Computed values

## Mg at the Σ7 (0001) twist grain boundary in hcp Ru, most stable site, one solute atom per 1.33 nm²
DFT (r2SCAN) results
shortest Mg-Ru distance from the solute: 2.61 Å
Bader charge of the Mg solute: 1.59 e
Voronoi volume of the Mg solute: 14.7 Å³